compound & space group & system & method & mean U by linear response [eV] & mean V to the ligands by linear response [eV] & d share of the valence-band top by PBEsol+U+V [%] \\
\hline
KNiCl$_3$ & Pm$\bar{3}$m, cubic & element: Ni & PBEsol+U+V & 6.92 & 0.45 & 2 \\